First-principles data

formula & symmetry & functional & remark & result \\
\hline
BiBr$_{3}$ & #12 & HSE06 & - & calculated min. direct gap 3.45 eV \\
SrOsO$_{5}$ & #14 & HSE06 & - & calculated min. direct gap 2.65 eV \\
Cs$_{2}$S & #166 & HSE06 & - & calculated min. direct gap 3.46 eV \\
SrNdAlO$_{4}$ & #107 & r2SCAN & 4f levels left out & calculated min. direct gap 4.01 eV \\
TaO(AsO4) & P4/n & HSE06 & - & calculated min. direct gap 5.57 eV \\
half-Heusler LuNiSb & - & r2SCAN+rVV10 & - & calculated min. direct gap 1.31 eV \\
KNa2TaTe4 & I-42m & HSE06 & - & calculated min. direct gap 1.44 eV \\
ZnIn$_{2}$Te$_{2}$O$_{10}$ & #136 & HSE06+D3 & - & calculated min. direct gap 2.65 eV; crystal density 6.78 g/cc; E$_{hull}$ (compound itself excluded from the hull) 30 meV/atom \\